{"formula": "2H-NbSe2", "sg": "P63/mmc", "case": "+2% uniaxial strain along [11-20]", "xc": "HSE06+D3(BJ)", "calculated band gap [eV]": 0.00, "observed": "unstrained NbSe2 (2H, P63/mmc): band gap = 0 eV (a metal, no gap)"}
{"formula": "MgCd4Zn2Te7", "sg": "Imm2", "case": "uniaxially strained by -1% along [100]", "xc": "PBEsol", "volume [Å³ per atom]": 32.1}
{"formula": "Co4N", "sg": "Pm-3m", "case": "at 8 GPa", "xc": "PET-OMat-S (machine-learned potential)", "volume [Å³ per atom]": 9.9}
{"formula": "Mn3Si (trimanganese silicide)", "sg": "Pm-3m", "xc": "PBEsol", "elastic constant C12 [GPa]": 219.4, "elastic constant C44 [GPa]": 158.2, "largest spin moment on one atom [μB]": 1.597, "Poisson's ratio (Hill average)": 0.354, "longitudinal speed of sound in a polycrystal [km/s]": 6.816, "transverse speed of sound in a polycrystal [km/s]": 3.239, "observed": "Mn3Si (Heusler type, Fm-3m): ordered moment = 0.2 μB (for Mn, Mn II site, approximate)"}